Simulation summary

Crystal  Space group  System  Functional  Remark  Result  experiment
AuPd₄  I4/mmm  -  r²SCAN  -  calculated band gap 0.0 eV  -
NiCu  P3m1  at a pressure of 2 GPa  r2SCAN+rVV10  -  density of states within about 0.2 eV of the Fermi level 0.945 states/eV per atom; mean Fermi velocity 3.064 10⁵ m/s; spin polarisation near the Fermi level -66.36 %; largest spin moment on one atom 0.605 μB  -
HfCuSiP  P4/nmm  -  MACE-MPA-0 (machine-learned potential)  -  bulk modulus 158 GPa  -
GdVO₄  I4₁/amd  +1.5% axial strain in the [110] direction  PBEsol  -  mean transverse strain -0.639 %  -
Pb₂AlNbO₆  Fm-3m  -  revTPSS  doubtful  electron effective mass 0.60 electron masses  -
Sn₄HgSe₂Te₃  R3m  -  PBEsol  -  formation energy -0.3 eV per atom  -
C16F8I2  P21/c  -  DD-r2SCANH  -  calculated smallest direct gap 3.999 eV  -
NiPd₄In  Cmmm  -  PBEsol  -  volume 15 Å³ per atom  -
trigonal BaSi₂  P-3m1  -0.75% biaxial strain parallel to (11-20)  HSE06  -  calculated band gap 0.0 eV  unstrained BaSi2 (phase not stated): band gap 1.3 eV (approximate value)
LiICl₂  P6₃/mmc  at a pressure of 2 GPa  WC  -  onset of strong absorption (10 per μm) 3.273 eV; reflectance at 589 nm 17.15 %; refractive index at 589 nm 2.411; extinction coefficient at 589 nm 0.070; refractive index at 193 nm 1.638; extinction coefficient at 193 nm 0.256  -
Ba2PbS3  P-3m1  -  PBEsol  -  electron effective mass 0.34 electron masses  -
D022 VPt3  I4/mmm  +1.2% biaxial strain in the (001) plane  PBEsol  -  strain normal to the (001) plane -1.418 %  -